Computed values

CH$_{3}$ adsorbed on the Al-terminated Ni$_{2}$Al$_{3}$(10-11) surface by detailed balance with unit sticking on rev-vdW-DF2 (remark: this method missed its lab check on binding energies) → base-10 logarithm of the desorption rate constant in s⁻¹ at 200 °C -11.2, base-10 logarithm of the desorption rate constant in s⁻¹ at 300 °C -6.6, base-10 logarithm of the desorption rate constant in s⁻¹ at 400 °C -3.3
initially adsorbate-free β-Si$_{3}$N$_{4}$(0001) surface in a rearranged configuration, carrying adsorbed Cl at 2.7/nm², reaction 1/2 Cl2(g) → Cl(surface), 1.50 nm² supercell by RPBE//r²SCAN+rVV10 (remark: not checked against measurements; a rebuilt layer, which a real surface needn't reach; its edge-sharing tetrahedra may be unusually reactive) → mean energy of reaction for building up this coverage from zero -1.70 eV
alpha-Al2O3 (space group R-3c), Hf on Al's site next to Hf on Al's site, in its lowest form at each charge by DD-r²SCAN (remark: the spin is unsure; the supercell may bias an open shell's anisotropy; not checked against measurements) → biaxial strain coefficient of the formation energy, (001) plane, tensile strain positive, charge state q = 0 -573 meV/%, dE_f/dε for uniaxial stress ∥ [100] (ε > 0 in tension, q = 0, min. over orientations) -247 meV/%, strain derivative of the defect formation energy for uniaxial stress along [100] (tensile strain positive), charge state 0, maximum over defect orientations -175 meV/%
vacuum-separated Hf$_{0.5}$Zr$_{0.5}$O$_{2}$ (101) slab containing 8 cation planes and constructed from the non-centrosymmetric orthorhombic structure (space group Pca2_1), spontaneous polarization along c, Hf/Zr/Hf/Zr plane sequence, 3 H$_{2}$O/37 Å² adsorbed on each face, 1 H⁺/37 Å² shifted from the + face to the − face by r²SCAN+rVV10 (remark: not checked against measurements; sensitive to the arrangement of H; the k-mesh can miss a band edge) → electron affinity (EA) based on the bulk conduction band edge, on the face with negative polarisation charge 1.01 eV